First-principles data

| compound | case | method | remark | initial-state In 1s core-level shift (CLS) from the mean In binding energy in the defect-free film [eV] | initial-state In 1s core-level shift (CLS) from the same atom's binding energy in the pristine structure [eV] |
|---|---|---|---|---|---|
| a-InGaZnO4 obtained at a quenching rate of 270 K ps⁻¹ | In atom (with a share of the trapped electrons; neighbours O at 2.07, 2.09 and 2.26 Å; nearest metal Ga at 2.63 Å; 3.97 Å from the defect) at interstitial H (charge -1; as a hydroxyl; nearest metals Ga at 2.2 Å, Ga at 2.3 Å, Ga at 2.6 Å, Zn at 2.7 Å and Ga at 2.8 Å) | r2SCAN | not checked against measurements; a learned potential made the glass; metals trap two of the electrons, and in HSE06 such forms are almost never as stable as charge +1; includes a lasting rearrangement of the glass; without the cell's charged background, about 0.2 eV higher per unit of positive charge; with the core hole its sign may differ | 0.34 | 0.39 |